Computed values

* Hf(NEtMe)4 adsorbed on hydroxylated rutile SnO2(110), with 4.7 terminal OH and 4.7 bridging OH per nm², coverage 0.58 per nm², reacted: HfC12H33N4 (with H from the surface, on O): RPBE-D3//r2SCAN+rVV10 (remark: not checked against measurements; depends on the slab's thickness; other products may be lower) reactive adsorption energy relative to the gas-phase molecule (negative = exothermic) -2.04 eV
* an As vacancy with added H near the interface of Al2O3 on As-terminated GaAs(001), 0.7 Å into the GaAs from interface 1, the upper As-terminated (001) face of GaAs against Al2O3: HSE06 (remark: one site in one model; its depth differs with its charge; this method missed its lab check) isotropic hyperfine coupling constant A_iso of the 69Ga nucleus with the most spin density, charge state +1 1349.8 MHz
* clean InAs(110) surface, neutral Ge atom on In's site, 1.57 nm² cell: rev-vdW-DF2//r2SCAN+rVV10 (remark: r2SCAN+rVV10 missed its lab check) surface segregation energy from the 6th atomic layer, negative if favorable -0.26 eV, segregation energy from the 6th to the 2nd atomic layer, negative if favorable -0.06 eV, E_seg(6→3), negative = favourable -0.07 eV, segregation energy from the sixth to the fourth atomic layer, negative if favourable -0.01 eV
* (0001) surface of α-Al₂O₃, hydroxylated with 15.3 bridging OH per nm², reaction O-H* + O-Zn(OH)* → (O)2Zn* + H2O (condensation; following O-H* + ZnMe2 → O-ZnMe* + CH4 and then O-ZnMe* + H2O → O-Zn(OH)* + CH4; the grafted Zn is bonded to one O and two OH of the surface), 1.37 nm² cell: r2SCAN+rVV10 zero-point vibrational energy correction to the activation barrier -0.10 eV, zero-point correction to the reaction energy to the separated products -0.10 eV
* H-covered Si(111), reaction CH3(g) + H* → CH4(g) (abstraction by a radical) at a surface Si atom, 1.15 nm² cell: HSE06-D3(BJ)//r2SCAN+rVV10 (remark: r2SCAN+rVV10 missed its lab check on barriers) E_a (relative to the adsorbed state) 0.06 eV, apparent activation energy (TS relative to the separated reactants) -0.07 eV, reverse activation barrier measured from the adsorbed final state 1.38 eV, overall activation energy, largest rise from any state to a later one, with desorption included 0.13 eV
* C in Fd3̄m, substitutional O dopant complexed with a substitutional O dopant (O_C–O_C), charge -2, C2h symmetry, atom: one of the defect's two O, with 2 C as neighbours: r²SCAN C-O-C angle 129 deg
* amorphous In-Zn-O with In:Zn = 1:1, H atom (of a hydroxyl; nearest O at 0.978 and 2.05 Å; its O has In at 2.26 Å (which has 5 O), In at 2.27 Å (6 O), In at 2.37 Å (6 O)) at interstitial H (charge +1; as a hydroxyl; nearest metals In at 2.6 Å, In at 2.7 Å, In at 2.7 Å, In at 2.8 Å and In at 2.9 Å): HSE06 on r2SCAN geometries (remark: such values missed their lab check, which had only other elements; a learned potential made the glass) electric quadrupole coupling constant C_Q of the ²H nucleus 0.261 MHz, electric field gradient asymmetry parameter 0.03
* Cd–Se bond scission in Cd(OH)(H₂O)₂-SeH, a molecular model of CdSe, via acidic hydrolysis with H₃O⁺ in water, 3 further explicit waters, etchant at 1 mol/L, hydrolysis: PBE0-D3(BJ)/SMD//B3LYP-D4 (remark: this method missed its lab check; includes the metal's uptake of water; the metal may hold too few waters) Gibbs free energy of association of the separated reactants into the reactant complex at 25 °C -44.8 kJ/mol, free energy of the product complex with respect to the isolated reactants at 25 °C -2.8 kJ/mol
* elementary step SiHOC(CH₃)(CHC(CH₃)(O))* → SiOC(CH₃)(CHC(CH₃)(O))* + H* over the Co/Si-terminated CoSi₂(110) slab: harmonic transition-state theory on rev-vdW-DF2 (remark: this method missed its lab check on barriers) log10 k_fwd (s⁻¹) at 200 °C 8.8, log10 k_fwd (s⁻¹) at 300 °C 9.6, log10 k_fwd (s⁻¹) at 400 °C 10.2, log10 k_b (s⁻¹ per site, unit coverages) at 300 °C 11.6
* wurtzite GaN in P63mc, As on N's site next to Mn on Ga's site, charge 0, spin 2, about C3v symmetry, nucleus: Ga with 4 N at 1.92 to 1.96 Å, 3.26 Å from the atom with the most spin, mean of 6 alike: DD-PBE0 on HSE06 geometries (remark: the isotropic part lacks core polarization) Fermi contact term for ⁶⁹Ga 17.9 MHz, axial hyperfine coupling constant b of ⁶⁹Ga (with A∥ = a + 2b) 1.06 MHz
* amorphous InGaZnO4 of low density (4.75 g/cm³), O atom (bonded to 1 In, 1 Ga and 1 Zn; 2.71 Å from the defect) at an O vacancy holding one H (charge -1; as H on metal; the missing O was bonded to 2 In, 1 Ga and 1 Zn; nearest metals In at 1.7 Å, Ga at 2.0 Å, In at 2.4 Å, Zn at 2.7 Å and Zn at 3.4 Å): LAK on r2SCAN geometries (remark: such values missed their lab check; a learned potential made the glass; it may ionize in a larger cell; metals trap two of the electrons, and in HSE06 such forms are almost never as stable as charge +1) ¹⁷O QCC (C_Q) 5.09 MHz
* 3.0×10²¹ cm⁻³ Tl-doped SiC (polytype 4H, P63mc, C-site dopant fraction 6.25%), periodic array of neutral dopants, site beside 4 Si (hexagonal), at the undoped r2SCAN lattice, site symmetry 3m, no spin-orbit coupling: HSE06 on r2SCAN geometries (remark: not checked against measurements; the structure may be peculiar to so small a cell; another form is close in energy, and other methods may prefer it) calculated mean position of the second-lowest impurity band in the band gap with respect to the valence band top 1.95 eV, calculated minimum energy of the second-lowest defect band within the gap, measured from the valence-band edge 1.52 eV, calculated top of the second-lowest impurity-state band lying in the gap relative to the valence band maximum 2.24 eV, fractional occupancy of the second-lowest impurity band within the band gap 100 %, Tl weight of the second-lowest in-gap impurity band 32 %, percentage of the second-lowest in-gap impurity band on the neighbors of Tl 25 %
* N₂OSi₂ in Cmc2₁, Al-for-Si substitution complexed with an Al-for-Si substitution (Al_Si–Al_Si), charge -1, spin 1/2, about C1 symmetry, nucleus: O with 2 Si at 1.62 to 1.63 Å, 2.71 Å from the atom with the most spin: HSE06 PAW-sphere p spin population of the atom 0.021 electrons
* monoclinic HfO2 in P21/c, vacancy of O next to a vacancy of O, on the O site with 3 Hf neighbours at a mean 2.08 Å and the O site with 3 Hf neighbours at a mean 2.08 Å, net spin 1 μB at charge +3 and 0 μB at charge +2: DD-r2SCAN (remark: the pair isn't bound at some charges) (+2/+3) thermodynamic transition level above the valence band edge 3.73 eV, (+2/+3) thermodynamic transition level below the conduction band edge 2.85 eV
* an O vacancy near the interface of Al2O3 on In-terminated InP(001), 3.5 Å into the amorphous Al2O3 from interface 1, the upper cation-terminated (001) face of InP against Al2O3, at a site bonded to 3 Al: r²SCAN (remark: one site in one model; includes a wider rearrangement of the stack; a lower structure may be missing; the same calculation in HSE06 missed its lab check) U_eff (q = +1) -1.56 eV
* amorphous In-Ga-Zn oxide (In:Ga:Zn = 1:2:1), O atom (neighbours In at 2.12 Å (which has 5 O), In at 2.18 Å (5 O), In at 2.19 Å (5 O), In at 2.23 Å (6 O); 2.71 Å from the defect) at an O vacancy (charge +2; the missing O was bonded to 2 In, 1 Ga and 1 Zn; nearest metals In at 2.3 Å, In at 2.5 Å, Ga at 2.5 Å, Zn at 2.5 Å and In at 3.3 Å): HSE06 on r2SCAN geometries (remark: such values missed their lab check; a learned potential made the glass) ¹⁷O QCC (C_Q) -1.31 MHz, electric field gradient asymmetry parameter 0.23